Relaxed structures from a DFT study of Al(CH3CH(CH2)CH3)3 adsorbed on Al-terminated θ-CuAl2(001) precovered with 2.7 (Cp) per nm²

They can include metastable forms and reference structures, such as a clean host or a free molecule. Learned potentials proposed many of the starting structures, and made any amorphous part.

A slab (Al81C37Cu30H52), relaxed in rev-vdW-DF2 with the first 60 atoms held:
200
Lattice="13.5152 0 0 0 13.5152 0 0 0 30" pbc="T T F"
Al 2.275 0.068 6
Al 5.474 0.428 6
Al 13.447 2.275 6
Al 3.131 2.635 6
Al 7.681 2.771 6
Al 10.88 3.131 6
Al 5.338 4.978 6
Al 8.537 5.338 6
Al 13.087 5.474 6
Al 2.771 5.834 6
Al 10.744 7.681 6
Al 0.428 8.041 6
Al 4.978 8.177 6
Al 8.177 8.537 6
Al 2.635 10.384 6
Al 5.834 10.744 6
Al 10.384 10.88 6
Al 0.068 11.24 6
Al 8.041 13.087 6
Al 11.24 13.447 6
Cu 0 0 7.218
Cu 9.461 1.352 7.218
Cu 5.406 2.703 7.218
Cu 1.352 4.055 7.218
Cu 10.812 5.406 7.218
Cu 6.758 6.758 7.218
Cu 2.703 8.109 7.218
Cu 12.164 9.461 7.218
Cu 8.109 10.812 7.218
Cu 4.055 12.164 7.218
Al 3.987 0.924 8.435
Al 7.186 1.284 8.435
Al 11.736 1.419 8.435
Al 1.419 1.779 8.435
Al 9.393 3.627 8.435
Al 12.591 3.987 8.435
Al 3.627 4.122 8.435
Al 6.826 4.482 8.435
Al 1.284 6.33 8.435
Al 4.482 6.69 8.435
Al 9.033 6.826 8.435
Al 12.232 7.186 8.435
Al 6.69 9.033 8.435
Al 9.889 9.393 8.435
Al 0.924 9.529 8.435
Al 4.122 9.889 8.435
Al 12.096 11.736 8.435
Al 1.779 12.096 8.435
Al 6.33 12.232 8.435
Al 9.529 12.591 8.435
Cu 0 0 9.653
Cu 9.461 1.352 9.653
Cu 5.406 2.703 9.653
Cu 1.352 4.055 9.653
Cu 10.812 5.406 9.653
Cu 6.758 6.758 9.653
Cu 2.703 8.109 9.653
Cu 12.164 9.461 9.653
Cu 8.109 10.812 9.653
Cu 4.055 12.164 9.653
Al 5.47 0.405 10.789
Al 13.446 2.248 10.803
Al 10.897 3.098 10.773
Al 5.328 4.955 10.803
Al 2.771 5.807 10.785
Al 10.731 7.661 10.796
Al 8.176 8.514 10.786
Al 2.622 10.362 10.797
Al 0.067 11.215 10.786
Al 8.026 13.063 10.797
Al 2.268 0.096 10.887
Al 3.117 2.624 10.928
Al 7.671 2.795 10.882
Al 8.519 5.325 10.924
Al 13.082 5.502 10.887
Al 0.411 8.029 10.928
Al 4.969 8.209 10.886
Al 5.817 10.735 10.928
Al 10.376 10.906 10.884
Al 11.228 13.43 10.92
Cu 9.421 1.298 12.071
Cu 1.308 4.016 12.082
Cu 10.781 5.413 12.144
Cu 6.707 6.723 12.08
Cu 12.12 9.423 12.081
Cu 4.009 12.13 12.083
Cu 5.37 2.708 12.161
Cu 2.661 8.112 12.155
Cu 8.071 10.818 12.155
Cu 13.48 13.514 12.156
Al 7.077 1.077 13.008
Al 12.473 3.774 13.002
Al 4.358 6.487 13.004
Al 9.777 9.193 13.005
Al 1.666 11.882 13.006
Al 9.533 3.499 13.12
Al 4.191 0.786 13.219
Al 1.465 6.193 13.205
Al 6.883 8.9 13.206
Al 12.29 11.595 13.21
Al 11.594 1.238 13.425
Al 0.972 1.895 13.39
Al 3.48 3.943 13.439
Al 6.347 4.615 13.405
Al 8.89 6.663 13.402
Al 11.785 7.303 13.382
Al 0.781 9.343 13.438
Al 3.683 10.002 13.378
Al 6.19 12.054 13.434
Al 9.083 12.707 13.389
C 8.716 3.597 14.984
C 7.545 4.604 15.038
C 4.839 9.989 15.046
C 3.319 0.887 15.088
C 2.139 1.881 15.052
C 0.595 6.278 15.075
C 12.939 7.283 15.05
C 6.016 8.992 15.078
C 11.413 11.684 15.079
C 10.247 12.693 15.051
H 8.441 2.563 15.25
C 10.988 0.51 15.281
C 2.861 3.222 15.293
H 0.315 5.237 15.307
C 8.296 5.938 15.25
H 5.746 7.951 15.318
C 0.161 8.617 15.29
H 11.132 10.645 15.32
C 5.565 11.328 15.287
H 3.047 13.361 15.329
H 10.372 1.321 15.698
H 2.229 4.023 15.706
H 7.703 6.744 15.708
H 13.055 9.424 15.706
H 4.94 12.135 15.698
C 9.781 4.221 15.815
H 1.479 1.664 15.922
H 6.925 4.383 15.936
C 9.534 5.563 15.948
H 12.288 7.071 15.93
C 7.028 9.637 15.94
H 4.179 9.77 15.915
C 12.436 12.319 15.937
H 9.589 12.488 15.926
C 12.192 0.14 16.044
C 4.325 1.533 15.959
H 10.736 3.739 16.043
C 1.605 6.909 15.954
C 4.06 2.865 16.072
C 1.354 8.242 16.072
C 6.767 10.969 16.058
H 7.906 9.128 16.344
H 13.31 11.802 16.339
H 5.204 1.028 16.367
H 10.226 6.284 16.389
H 2.473 6.389 16.366
H 12.832 0.856 16.561
H 4.683 3.586 16.605
H 1.983 8.954 16.61
H 7.391 11.689 16.59
H 11.97 2.854 17.349
H 7.559 2.574 17.382
H 9.162 1.852 17.484
H 0.338 4.455 17.709
H 9.234 8.112 17.764
H 7.522 6.133 17.977
C 8.438 2.472 18.052
H 0.817 2.785 18.126
H 6.869 0.173 18.179
H 11.635 5.287 18.191
Al 9.298 4.276 18.275
C 12.187 3.205 18.38
C 0.149 3.619 18.403
H 10.585 7.196 18.483
H 8.573 13.247 18.465
C 11.254 4.385 18.712
C 9.695 7.799 18.717
C 7.69 0.213 18.917
C 8.113 5.787 18.852
H 12.62 1.176 19.086
H 7.017 8.359 19.148
H 5.926 2.366 19.249
H 10.037 8.71 19.232
C 7.989 1.671 19.29
H 10.916 1.654 19.259
C 11.952 2.019 19.319
H 0.437 3.958 19.412
H 7.356 5.328 19.518
C 8.686 7.024 19.571
H 11.372 4.627 19.788
H 7.385 13.13 19.791
H 8.81 1.656 20.034
C 6.767 2.302 19.962
C 7.563 7.968 20.024
H 6.976 3.32 20.32
H 12.143 2.32 20.363
H 9.22 6.68 20.478
H 7.955 8.829 20.589
H 6.837 7.442 20.662
H 6.43 1.705 20.823

A slab (Al81C37Cu30H52), relaxed in rev-vdW-DF2 with the first 60 atoms held:
200
Lattice="13.5152 0 0 0 13.5152 0 0 0 30" pbc="T T F"
Al 2.275 0.068 6
Al 5.474 0.428 6
Al 13.447 2.275 6
Al 3.131 2.635 6
Al 7.681 2.771 6
Al 10.88 3.131 6
Al 5.338 4.978 6
Al 8.537 5.338 6
Al 13.087 5.474 6
Al 2.771 5.834 6
Al 10.744 7.681 6
Al 0.428 8.041 6
Al 4.978 8.177 6
Al 8.177 8.537 6
Al 2.635 10.384 6
Al 5.834 10.744 6
Al 10.384 10.88 6
Al 0.068 11.24 6
Al 8.041 13.087 6
Al 11.24 13.447 6
Cu 0 0 7.218
Cu 9.461 1.352 7.218
Cu 5.406 2.703 7.218
Cu 1.352 4.055 7.218
Cu 10.812 5.406 7.218
Cu 6.758 6.758 7.218
Cu 2.703 8.109 7.218
Cu 12.164 9.461 7.218
Cu 8.109 10.812 7.218
Cu 4.055 12.164 7.218
Al 3.987 0.924 8.435
Al 7.186 1.284 8.435
Al 11.736 1.419 8.435
Al 1.419 1.779 8.435
Al 9.393 3.627 8.435
Al 12.591 3.987 8.435
Al 3.627 4.122 8.435
Al 6.826 4.482 8.435
Al 1.284 6.33 8.435
Al 4.482 6.69 8.435
Al 9.033 6.826 8.435
Al 12.232 7.186 8.435
Al 6.69 9.033 8.435
Al 9.889 9.393 8.435
Al 0.924 9.529 8.435
Al 4.122 9.889 8.435
Al 12.096 11.736 8.435
Al 1.779 12.096 8.435
Al 6.33 12.232 8.435
Al 9.529 12.591 8.435
Cu 0 0 9.653
Cu 9.461 1.352 9.653
Cu 5.406 2.703 9.653
Cu 1.352 4.055 9.653
Cu 10.812 5.406 9.653
Cu 6.758 6.758 9.653
Cu 2.703 8.109 9.653
Cu 12.164 9.461 9.653
Cu 8.109 10.812 9.653
Cu 4.055 12.164 9.653
Al 5.463 0.413 10.781
Al 13.446 2.244 10.795
Al 10.902 3.098 10.772
Al 5.337 4.957 10.809
Al 2.782 5.801 10.79
Al 10.732 7.658 10.8
Al 8.161 8.512 10.83
Al 2.615 10.356 10.796
Al 5.822 10.715 10.803
Al 0.062 11.217 10.789
Al 8.014 13.062 10.775
Al 2.269 0.094 10.903
Al 3.125 2.618 10.922
Al 7.677 2.812 10.896
Al 13.092 5.505 10.892
Al 0.42 8.033 10.941
Al 4.97 8.194 10.855
Al 10.388 10.899 10.89
Al 11.234 13.423 10.918
Al 8.52 5.341 10.96
Cu 9.423 1.292 12.07
Cu 1.328 4.014 12.081
Cu 6.723 6.77 12.126
Cu 12.131 9.425 12.084
Cu 8.093 10.781 12.124
Cu 4.021 12.13 12.09
Cu 5.384 2.675 12.163
Cu 10.798 5.39 12.151
Cu 2.676 8.113 12.169
Cu 13.496 13.493 12.15
Al 7.104 0.999 13.004
Al 12.502 3.757 13.001
Al 4.389 6.498 13.017
Al 9.789 9.169 13.005
Al 1.722 11.822 12.997
Al 9.588 3.466 13.165
Al 1.505 6.183 13.219
Al 6.68 9.011 13.221
Al 4.088 9.896 13.183
Al 9.268 12.619 13.247
Al 4.282 0.745 13.273
Al 12.457 11.543 13.292
Al 6.207 11.936 13.305
Al 11.633 1.23 13.409
Al 1.037 1.862 13.35
Al 3.513 3.936 13.431
Al 6.393 4.59 13.355
Al 8.926 6.645 13.432
Al 11.825 7.292 13.36
Al 0.811 9.318 13.45
C 2.18 1.854 15.029
C 8.7 3.519 15.007
C 7.551 4.551 15.009
C 12.967 7.263 15.037
C 10.321 12.629 14.984
C 3.373 0.875 15.118
C 0.612 6.244 15.075
C 11.531 11.678 15.119
C 10.975 0.489 15.231
H 8.394 2.485 15.241
C 2.872 3.212 15.275
H 0.313 5.204 15.292
C 8.323 5.869 15.252
C 0.203 8.587 15.307
H 11.275 10.639 15.386
H 3.101 13.354 15.38
H 10.284 1.264 15.594
C 6.536 9.235 15.595
C 6.736 10.651 15.648
H 2.213 4.001 15.667
H 7.713 6.658 15.713
C 5.13 9.005 15.703
H 13.097 9.395 15.722
C 4.471 10.248 15.673
H 7.704 11.148 15.713
C 5.479 11.279 15.66
H 4.646 8.029 15.77
H 7.314 8.503 15.81
H 3.408 10.415 15.844
H 5.295 12.338 15.838
H 9.62 12.414 15.821
H 1.496 1.637 15.881
C 9.729 4.111 15.895
H 6.892 4.346 15.882
H 12.298 7.052 15.902
C 4.343 1.556 16.007
C 9.511 5.459 16.025
C 1.603 6.85 15.994
C 12.457 12.388 16.029
C 12.138 0.195 16.09
C 4.055 2.884 16.09
C 1.364 8.183 16.123
H 10.642 3.592 16.203
H 2.445 6.309 16.433
H 5.218 1.08 16.455
H 10.207 6.162 16.489
H 13.326 11.924 16.501
H 7.552 0.357 16.625
H 12.701 0.954 16.639
H 4.65 3.623 16.631
H 1.975 8.874 16.707
H 12.003 5.034 17.223
H 7.286 2.707 17.352
H 6.516 6.271 17.376
H 9.587 1.372 17.593
C 7.821 0.166 17.68
H 8.336 12.706 17.73
C 8.691 1.298 18.239
C 7.945 2.645 18.241
H 0.06 3.38 18.185
H 0.76 5.022 18.226
H 6.884 0.08 18.256
Al 9.033 4.329 18.322
C 12.084 4.975 18.328
C 6.612 6.308 18.48
H 12.795 7.04 18.471
H 6.869 8.485 18.515
H 11.185 3.028 18.609
C 13.469 4.385 18.626
H 8.699 6.873 18.559
H 11.026 6.874 18.637
H 5.169 7.961 18.625
H 5.833 4.266 18.682
H 4.591 5.538 18.798
C 10.95 4.081 18.868
C 8.076 6.009 18.861
C 11.992 6.402 18.875
C 6.201 7.716 18.932
H 7.249 2.648 19.104
C 5.632 5.28 19.053
H 9.766 0.008 19.643
C 9.175 0.938 19.646
H 0.106 4.287 19.713
H 10.998 4.107 19.977
H 8.14 6.008 19.971
H 12.086 6.395 19.973
H 6.252 7.79 20.03
H 9.801 1.734 20.075
H 5.705 5.251 20.154
H 8.314 0.79 20.318

A slab (Al81C37Cu30H52), relaxed in rev-vdW-DF2 with the first 60 atoms held:
200
Lattice="13.5152 0 0 0 13.5152 0 0 0 30" pbc="T T F"
Al 2.275 0.068 6
Al 5.474 0.428 6
Al 13.447 2.275 6
Al 3.131 2.635 6
Al 7.681 2.771 6
Al 10.88 3.131 6
Al 5.338 4.978 6
Al 8.537 5.338 6
Al 13.087 5.474 6
Al 2.771 5.834 6
Al 10.744 7.681 6
Al 0.428 8.041 6
Al 4.978 8.177 6
Al 8.177 8.537 6
Al 2.635 10.384 6
Al 5.834 10.744 6
Al 10.384 10.88 6
Al 0.068 11.24 6
Al 8.041 13.087 6
Al 11.24 13.447 6
Cu 0 0 7.218
Cu 9.461 1.352 7.218
Cu 5.406 2.703 7.218
Cu 1.352 4.055 7.218
Cu 10.812 5.406 7.218
Cu 6.758 6.758 7.218
Cu 2.703 8.109 7.218
Cu 12.164 9.461 7.218
Cu 8.109 10.812 7.218
Cu 4.055 12.164 7.218
Al 3.987 0.924 8.435
Al 7.186 1.284 8.435
Al 11.736 1.419 8.435
Al 1.419 1.779 8.435
Al 9.393 3.627 8.435
Al 12.591 3.987 8.435
Al 3.627 4.122 8.435
Al 6.826 4.482 8.435
Al 1.284 6.33 8.435
Al 4.482 6.69 8.435
Al 9.033 6.826 8.435
Al 12.232 7.186 8.435
Al 6.69 9.033 8.435
Al 9.889 9.393 8.435
Al 0.924 9.529 8.435
Al 4.122 9.889 8.435
Al 12.096 11.736 8.435
Al 1.779 12.096 8.435
Al 6.33 12.232 8.435
Al 9.529 12.591 8.435
Cu 0 0 9.653
Cu 9.461 1.352 9.653
Cu 5.406 2.703 9.653
Cu 1.352 4.055 9.653
Cu 10.812 5.406 9.653
Cu 6.758 6.758 9.653
Cu 2.703 8.109 9.653
Cu 12.164 9.461 9.653
Cu 8.109 10.812 9.653
Cu 4.055 12.164 9.653
Al 5.455 0.41 10.793
Al 13.444 2.244 10.799
Al 10.895 3.104 10.776
Al 5.323 4.959 10.8
Al 2.762 5.805 10.787
Al 10.734 7.657 10.792
Al 8.18 8.512 10.793
Al 2.631 10.362 10.794
Al 0.078 11.213 10.782
Al 8.011 13.07 10.78
Al 2.286 0.08 10.904
Al 3.118 2.614 10.924
Al 7.671 2.8 10.887
Al 8.512 5.327 10.926
Al 13.081 5.493 10.885
Al 0.404 8.024 10.917
Al 4.96 8.213 10.886
Al 5.841 10.728 10.932
Al 10.397 10.91 10.879
Al 11.235 13.434 10.932
Cu 9.432 1.321 12.069
Cu 1.319 4.013 12.081
Cu 10.78 5.393 12.141
Cu 6.705 6.753 12.092
Cu 2.636 8.079 12.135
Cu 12.134 9.421 12.08
Cu 8.119 10.809 12.106
Cu 4.054 12.097 12.141
Cu 5.374 2.689 12.158
Cu 13.495 13.503 12.156
Al 7.107 1.055 12.997
Al 12.501 3.766 13.004
Al 4.378 6.487 13.01
Al 9.796 9.194 13.009
Al 1.677 11.868 13.01
Al 9.599 3.479 13.193
Al 6.885 8.927 13.223
Al 12.348 11.572 13.237
Al 4.324 0.736 13.305
Al 1.525 6.164 13.252
Al 11.808 7.283 13.343
Al 9.206 12.678 13.287
Al 11.628 1.245 13.423
Al 1.056 1.861 13.35
Al 3.511 3.945 13.422
Al 6.403 4.595 13.356
Al 8.913 6.667 13.385
Al 3.643 9.961 13.363
Al 0.78 9.317 13.455
Al 6.282 12.019 13.451
C 2.193 1.873 15.037
C 7.565 4.596 15.02
C 12.935 7.25 15.021
C 6.079 9.53 14.98
C 10.28 12.686 15.009
C 3.398 0.913 15.136
C 8.72 3.576 15.062
C 0.589 6.245 15.086
C 4.543 9.484 15.146
C 11.46 11.694 15.093
C 8.317 5.926 15.222
C 10.988 0.518 15.263
H 8.437 2.541 15.316
C 2.864 3.242 15.272
H 0.293 5.205 15.308
C 0.141 8.586 15.3
H 11.18 10.658 15.347
C 6.388 11.015 15.271
H 4.13 8.494 15.4
H 3.158 13.388 15.407
H 7.708 6.744 15.634
H 7.414 11.211 15.62
H 10.34 1.313 15.662
H 2.198 4.03 15.651
H 13.011 9.383 15.701
H 6.527 8.904 15.785
H 1.507 1.651 15.885
C 9.766 4.215 15.878
H 6.895 4.408 15.887
H 12.255 7.029 15.875
H 9.582 12.479 15.852
C 4.368 1.619 16.001
C 9.54 5.557 15.965
C 1.552 6.871 16.023
C 12.443 12.355 15.979
C 12.17 0.17 16.074
C 4.059 2.943 16.078
C 1.292 8.201 16.14
C 4.249 10.582 16.096
H 10.656 3.7 16.246
C 5.298 11.443 16.167
H 10.272 6.275 16.349
H 5.261 1.156 16.428
H 13.313 11.855 16.41
H 2.4 6.349 16.474
H 12.778 0.902 16.611
H 4.654 3.699 16.596
H 10.167 8.65 16.587
H 3.285 10.724 16.59
H 1.889 8.905 16.722
H 5.313 12.366 16.749
H 8.419 8.48 16.756
H 9.185 10.823 17.036
C 9.341 8.688 17.329
H 6.766 6.746 17.554
H 12.351 4.496 17.814
C 9.255 10.122 17.892
H 7.928 4.452 18.04
H 12.202 7.055 18.044
H 11.426 10.315 18.095
H 7.086 10.079 18.173
H 5.254 6.18 18.304
C 6.232 6.646 18.513
H 10.775 4.255 18.615
Al 9.7 7.209 18.631
H 6.36 3.894 18.686
C 7.997 10.328 18.738
C 10.511 10.505 18.678
C 11.854 4.387 18.795
C 7.303 4.403 18.947
H 6.047 7.661 18.898
C 11.629 6.901 18.982
H 10.502 11.571 18.954
H 0.694 5.84 19.056
H 7.912 11.373 19.075
H 12.235 3.466 19.263
C 7.043 5.805 19.503
H 11.918 7.773 19.607
H 8.017 9.69 19.639
H 10.584 9.922 19.614
H 7.831 3.776 19.682
C 12.132 5.618 19.662
C 8.362 6.489 19.914
C 0.113 5.707 19.985
H 6.42 5.684 20.411
H 0.478 4.797 20.488
H 8.117 7.388 20.519
H 11.586 5.486 20.616
H 8.908 5.823 20.608
H 0.329 6.568 20.636

A slab (Al81C37Cu30H52), relaxed in rev-vdW-DF2 with the first 60 atoms held:
200
Lattice="13.5152 0 0 0 13.5152 0 0 0 30" pbc="T T F"
Al 2.275 0.068 6
Al 5.474 0.428 6
Al 13.447 2.275 6
Al 3.131 2.635 6
Al 7.681 2.771 6
Al 10.88 3.131 6
Al 5.338 4.978 6
Al 8.537 5.338 6
Al 13.087 5.474 6
Al 2.771 5.834 6
Al 10.744 7.681 6
Al 0.428 8.041 6
Al 4.978 8.177 6
Al 8.177 8.537 6
Al 2.635 10.384 6
Al 5.834 10.744 6
Al 10.384 10.88 6
Al 0.068 11.24 6
Al 8.041 13.087 6
Al 11.24 13.447 6
Cu 0 0 7.218
Cu 9.461 1.352 7.218
Cu 5.406 2.703 7.218
Cu 1.352 4.055 7.218
Cu 10.812 5.406 7.218
Cu 6.758 6.758 7.218
Cu 2.703 8.109 7.218
Cu 12.164 9.461 7.218
Cu 8.109 10.812 7.218
Cu 4.055 12.164 7.218
Al 3.987 0.924 8.435
Al 7.186 1.284 8.435
Al 11.736 1.419 8.435
Al 1.419 1.779 8.435
Al 9.393 3.627 8.435
Al 12.591 3.987 8.435
Al 3.627 4.122 8.435
Al 6.826 4.482 8.435
Al 1.284 6.33 8.435
Al 4.482 6.69 8.435
Al 9.033 6.826 8.435
Al 12.232 7.186 8.435
Al 6.69 9.033 8.435
Al 9.889 9.393 8.435
Al 0.924 9.529 8.435
Al 4.122 9.889 8.435
Al 12.096 11.736 8.435
Al 1.779 12.096 8.435
Al 6.33 12.232 8.435
Al 9.529 12.591 8.435
Cu 0 0 9.653
Cu 9.461 1.352 9.653
Cu 5.406 2.703 9.653
Cu 1.352 4.055 9.653
Cu 10.812 5.406 9.653
Cu 6.758 6.758 9.653
Cu 2.703 8.109 9.653
Cu 12.164 9.461 9.653
Cu 8.109 10.812 9.653
Cu 4.055 12.164 9.653
Al 5.471 0.408 10.772
Al 13.444 2.248 10.79
Al 10.897 3.102 10.773
Al 5.33 4.957 10.812
Al 2.776 5.808 10.802
Al 10.732 7.654 10.798
Al 4.968 8.192 10.836
Al 8.164 8.513 10.825
Al 2.622 10.354 10.804
Al 5.823 10.727 10.826
Al 0.07 11.211 10.783
Al 8.023 13.06 10.772
Al 2.273 0.091 10.912
Al 3.126 2.618 10.93
Al 7.682 2.812 10.899
Al 13.092 5.506 10.889
Al 0.422 8.034 10.938
Al 10.379 10.897 10.901
Al 11.232 13.42 10.928
Al 8.527 5.34 10.957
Cu 9.425 1.3 12.075
Cu 1.334 4.029 12.085
Cu 10.8 5.38 12.147
Cu 6.738 6.752 12.123
Cu 12.126 9.415 12.075
Cu 8.076 10.783 12.142
Cu 4.027 12.121 12.094
Cu 13.498 13.493 12.149
Cu 5.393 2.679 12.159
Cu 2.672 8.11 12.174
Al 7.091 0.98 12.991
Al 12.518 3.757 13.001
Al 4.418 6.512 13.032
Al 9.78 9.159 13.012
Al 1.713 11.818 12.998
Al 6.599 9.005 13.142
Al 9.652 3.454 13.219
Al 4.06 9.888 13.221
Al 4.29 0.74 13.26
Al 1.075 1.86 13.327
Al 6.46 4.567 13.346
Al 1.541 6.183 13.258
Al 11.824 7.279 13.35
Al 12.417 11.542 13.253
Al 9.213 12.635 13.27
Al 11.644 1.23 13.401
Al 3.538 3.95 13.424
Al 6.172 11.89 13.413
Al 8.941 6.631 13.456
Al 0.798 9.322 13.453
C 2.21 1.861 15.015
C 7.597 4.521 15.028
C 12.954 7.258 15.029
C 10.306 12.649 14.973
C 3.401 0.88 15.107
C 8.749 3.497 15.068
C 0.626 6.273 15.103
C 11.493 11.662 15.072
C 11.006 0.492 15.215
H 8.452 2.458 15.286
C 2.903 3.217 15.265
H 0.347 5.23 15.331
C 8.351 5.841 15.289
C 0.144 8.605 15.298
H 11.212 10.63 15.34
H 3.126 13.363 15.374
H 10.344 1.27 15.62
C 5.758 11.359 15.581
H 2.245 4.006 15.66
H 7.738 6.643 15.723
H 13.004 9.401 15.683
C 4.489 10.656 15.683
C 4.755 9.293 15.849
C 6.779 10.366 15.757
H 7.849 10.564 15.807
H 3.511 11.132 15.76
H 9.605 12.45 15.816
H 1.524 1.644 15.865
H 6.918 4.31 15.885
H 12.276 7.034 15.883
C 6.172 9.108 15.857
H 5.882 12.4 15.892
C 4.37 1.557 15.998
C 9.76 4.107 15.956
C 1.572 6.919 16.044
H 6.682 8.164 16.037
H 4.01 8.505 15.95
C 12.454 12.332 15.982
C 12.179 0.159 16.051
C 4.084 2.885 16.083
C 9.535 5.445 16.074
C 1.29 8.245 16.154
H 10.613 3.57 16.377
H 13.36 11.852 16.36
H 12.825 0.904 16.523
H 5.238 1.073 16.451
H 2.415 6.404 16.511
H 4.681 3.621 16.625
H 10.171 6.144 16.617
H 1.858 8.969 16.744
H 10.671 8.525 16.837
H 9.607 10.757 17
H 1.412 13.009 17.09
H 8.939 8.362 17.242
C 9.911 8.733 17.61
H 9.264 0.018 17.713
H 10.306 1.424 17.89
C 9.862 10.228 17.941
H 12.037 10.229 17.918
H 2.811 12.251 17.898
C 1.932 12.898 18.056
H 2.304 0.383 18.337
C 10.033 0.466 18.376
C 11.216 10.754 18.446
Al 11.594 12.722 18.367
H 10.177 8.147 18.506
H 7.764 10.165 18.565
H 0.718 11.315 18.849
H 8.058 2.338 18.925
C 8.739 10.514 18.94
H 7.324 0.716 18.998
H 0.024 0.762 19.22
H 8.654 11.588 19.156
C 1.019 12.339 19.151
C 13.269 13.21 19.333
C 7.987 1.418 19.53
H 11.338 10.448 19.507
C 9.382 0.811 19.73
H 8.938 9.995 19.893
H 10.401 2.714 19.985
H 2.714 11.579 20.321
H 9.257 13.402 20.328
H 12.94 13.124 20.39
H 7.508 1.677 20.488
C 10.265 1.768 20.537
C 1.816 12.204 20.454
H 11.263 1.345 20.723
H 2.142 13.197 20.806
H 1.202 11.753 21.248
H 9.812 2.01 21.51
